crystal & space group & system & functional & remark & result \\
\hline
tetragonal scheelite bismuth vanadium tetraoxide & - & point defect Vac_V, in the growth that favours it most & r²SCAN with HSE06 band edges & - & formation energy E_f of the defect with charge +3 for a Fermi level at the top of the valence band 2.47 eV; formation energy E_f of the defect with charge +2 for a Fermi level at the top of the valence band 2.57 eV \\
Bi₃InMo₂O₁₂ (bismuth indium molybdenum oxide) & C2/c & point defect In_Bi, site 4e at 0 0.16 0.25, in the growth that favours it most & r²SCAN with HSE06 band edges & - & formation energy E_f of the defect with charge +1 for a Fermi level at the top of the valence band 1.11 eV; formation energy E_f of the defect with charge 0 for a Fermi level at the top of the valence band 1.08 eV \\
scheelite-type BaMoO4 & I41/a & Y on Ba's site, in the growth that favours it most & r²SCAN with HSE06 band edges & further charges may be stable & formation energy E_f of the defect with charge +1 for a Fermi level at the top of the valence band -3.24 eV; formation energy E_f of the defect with charge 0 for a Fermi level at the top of the valence band 1.03 eV \\
SrMg₃TiN₄ (strontium magnesium titanium nitride) & I4₁/a & point defect Nb_Ti, in the growth that favours it most & r²SCAN with HSE06 band edges & - & formation energy E_f of the defect with charge +1 for a Fermi level at the top of the valence band -2.45 eV; formation energy E_f of the defect with charge 0 for a Fermi level at the top of the valence band 0.57 eV; formation energy E_f of the defect with charge -1 for a Fermi level at the top of the valence band 4.10 eV \\
Li₇TaO₆ (lithium tantalum oxide) & R3 & point defect Ta_Li, site 3a at 0 0 0, in the growth that favours it most & r²SCAN with HSE06 band edges & - & formation energy E_f of the defect with charge +1 for a Fermi level at the top of the valence band -0.08 eV \\
CuNb₃O₈ (copper niobium oxide) & P2₁/c & point defect F_O, site 4e at 0.15 0.07 0.45, in the growth that favours it most & r²SCAN with HSE06 band edges & further charges may be stable & formation energy E_f of the defect with charge +1 for a Fermi level at the top of the valence band 0.20 eV \\
TiSnO₄ (titanium tin oxide) & I4₁md & point defect Cl_O, site 8b at 0 0.2 0.24, in the growth that favours it most & r²SCAN with HSE06 band edges & further charges may be stable & formation energy E_f of the defect with charge +1 for a Fermi level at the top of the valence band -0.65 eV \\
potassium bismuth disulfide & R3̄m & point defect V_Bi, in the growth that favours it most & r²SCAN+rVV10 with HSE06 band edges & further charges may be stable & formation energy E_f of the defect with charge +3 for a Fermi level at the top of the valence band -0.17 eV \\
Hf₂ON₂ & P1 & point defect N_O, site 1a at 0.24 0.78 0.74, in the growth that favours it most & r²SCAN with HSE06 band edges & further charges may be stable & formation energy E_f of the defect with charge 0 for a Fermi level at the top of the valence band 1.41 eV; formation energy E_f of the defect with charge -1 for a Fermi level at the top of the valence band 1.81 eV \\
BaSi(PO4)2 & C2/m & Nb on Si's site, in the growth that favours it most & r²SCAN with HSE06 band edges & - & formation energy E_f of the defect with charge +1 for a Fermi level at the top of the valence band -2.68 eV; formation energy E_f of the defect with charge 0 for a Fermi level at the top of the valence band 0.98 eV; formation energy E_f of the defect with charge -1 for a Fermi level at the top of the valence band 6.36 eV; formation energy E_f of the defect with charge -2 for a Fermi level at the top of the valence band 12.56 eV; formation energy E_f of the defect with charge -3 for a Fermi level at the top of the valence band 19.43 eV \\
FeOCl-type titanium nitride bromide & - & point defect Fe_Ti, in equilibrium with the phases into which the crystal would decompose & r²SCAN+rVV10 with HSE06 band edges & further charges may be stable & formation energy E_f of the defect with charge +3 for a Fermi level at the top of the valence band 1.30 eV \\
β-plumbous oxide & - & point defect Co_Pb, in the growth that favours it most & r²SCAN+rVV10 with HSE06 band edges & further charges may be stable & formation energy E_f of the defect with charge +3 for a Fermi level at the top of the valence band -0.60 eV \\
monoclinic HfO2 & P21/c & interstitial C, in the growth that favours it most & r²SCAN with HSE06 band edges & further charges may be stable & formation energy E_f of the defect with charge +3 for a Fermi level at the top of the valence band -2.30 eV; formation energy E_f of the defect with charge +2 for a Fermi level at the top of the valence band -0.95 eV \\
Ba₃P₆O₆N₈ & P3̄ & point defect F_O, in equilibrium with the phases into which the crystal would decompose & r²SCAN with HSE06 band edges & further charges may be stable & formation energy E_f of the defect with charge +1 for a Fermi level at the top of the valence band -0.73 eV \\
ZrCuSiAs-type LaZnAsO & - & point defect N_O, in the growth that favours it most & r²SCAN with HSE06 band edges & - & formation energy E_f of the defect with charge 0 for a Fermi level at the top of the valence band 1.31 eV; formation energy E_f of the defect with charge -1 for a Fermi level at the top of the valence band 1.33 eV \\
ScAlTeO₆ & P3̄1c & point defect V_Sc, in the growth that favours it most & r²SCAN with HSE06 band edges & - & formation energy E_f of the defect with charge +3 for a Fermi level at the top of the valence band 5.10 eV \\
Cd₂ZnO₃ (cadmium zinc oxide) & Imm2 & point defect V_O, site 2b at 0 0.5 0.72, in the growth that favours it most & r²SCAN with HSE06 band edges & further charges may be stable & formation energy E_f of the defect with charge +1 for a Fermi level at the top of the valence band -0.85 eV; formation energy E_f of the defect with charge 0 for a Fermi level at the top of the valence band 0.40 eV \\
Ba₂BiO₄ (barium bismuth oxide) & P1 & point defect Hᵢ, in the growth that favours it most & r²SCAN with HSE06 band edges & further charges may be stable & formation energy E_f of the defect with charge +1 for a Fermi level at the top of the valence band 0.44 eV; formation energy E_f of the defect with charge -1 for a Fermi level at the top of the valence band 1.45 eV \\
cadmium pyroborate & P1̄ & point defect Mn_Cd, site 2i at 0.25 0.78 0.63, in the growth that favours it most & r²SCAN with HSE06 band edges & - & formation energy E_f of the defect with charge 0 for a Fermi level at the top of the valence band 0.05 eV \\
KTlO₂ (potassium thallium oxide) & R3̄m & point defect Ba_K, in the growth that favours it most & r²SCAN with HSE06 band edges & further charges may be stable & formation energy E_f of the defect with charge 0 for a Fermi level at the top of the valence band 0.41 eV \\
MgSn2O3 & Pnma & Sb on Sn's site, site 4c at 0.36 0.25 0.83, in the growth that favours it most & r²SCAN with HSE06 band edges & - & formation energy E_f of the defect with charge +1 for a Fermi level at the top of the valence band 0.24 eV \\
Ba2NdSbO6 & R-3 & W on Sb's site, in the growth that favours it most & r²SCAN with HSE06 band edges & further charges may be stable & formation energy E_f of the defect with charge +1 for a Fermi level at the top of the valence band -3.18 eV; formation energy E_f of the defect with charge 0 for a Fermi level at the top of the valence band 1.03 eV; formation energy E_f of the defect with charge -1 for a Fermi level at the top of the valence band 5.70 eV \\
dibismuth trimolybdenum dodecaoxide & P2₁/c & point defect Tm_Bi, site 4e at 0.26 0.63 0.76, in the growth that favours it most & r²SCAN with HSE06 band edges & further charges may be stable & formation energy E_f of the defect with charge 0 for a Fermi level at the top of the valence band 0.43 eV \\
SrCaNF & R3m & point defect F_N, in the growth that favours it most & r²SCAN with HSE06 band edges & - & formation energy E_f of the defect with charge +2 for a Fermi level at the top of the valence band -2.69 eV \\